Computed values

Within MACE-MPA-0 (machine-learned potential), MgNi₂P₂ (I4/mmm, tetragonal) is found to have a shear modulus (VRH average) of 30.20 GPa, a Young's modulus (Voigt–Reuss–Hill average) of 84.01 GPa, a C11 of 208.0 GPa, a C12 of 68.67 GPa, a C13 of 101.1 GPa and a C33 of 197.3 GPa.